Calculated properties

Q: What does PBEsol on r²SCAN geometries give for the recoil ejection of O from the surface of chlorinated monoclinic HfO₂(1̄11) (2.3 terminal Cl nm⁻², 6.9 bridging Cl nm⁻²) (kick 25° from the outward normal at a random open azimuth to the O atom, which has 3 O-Hf bonds to the surface and lies 2.20 Å below the highest atom, 1.31 nm² cell at 0 K) (remark: not checked against measurements)?
A: The energy cost of removing a neutral oxygen atom with all atomic positions fixed is 9.50 eV.

Task: estimate the r²SCAN+rVV10 on r²SCAN geometries result for the recoil ejection of F from the surface of initially bare amorphous InGaZnO4, then modified (added HF: 1.7 per nm²) (kick along the outward normal to the F atom, which has 1 F-Ga bond to the surface and lies 0.36 Å below the highest atom, 1.16 nm² cell at 0 K) (remark: not checked against measurements; a learned potential made the glass).
Answer: energy cost of removing a neutral fluorine atom with all atomic positions fixed 5.68 eV

Task: estimate the PBEsol on r²SCAN geometries result for the recoil ejection of GeCl from the surface of Si₀.₅Ge₀.₅(100)-(2×1) fully H-terminated on the dimers, with 4.9 Cl per nm² on former H sites (kick along the outward normal to the group GeCl as a whole, which has 2 Ge-Si and 1 Ge-Ge bonds to the surface and whose Ge lies 2.10 Å below the highest atom, 1.22 nm² cell at 0 K) (remark: not checked against measurements).
Answer: E_removal (neutral GeCl to infinite separation, unrelaxed) 5.18 eV

Q: What does RPBE on r²SCAN geometries give for the recoil ejection of SiH from the surface of initially clean asymmetric-dimer Si(100)-p(2×2) with HBr added to a coverage of 0.8 × 10¹⁴ cm⁻² (kick along the outward normal to the group SiH as a whole, which has 3 Si-Si bonds to the surface and whose Si lies 2.02 Å below the highest atom, 1.18 nm² cell at 0 K) (remark: the same calculation in r2SCAN missed its lab check on differences between elements' cohesive energies)?
A: The E_removal (neutral SiH to infinite separation, unrelaxed) is 5.91 eV.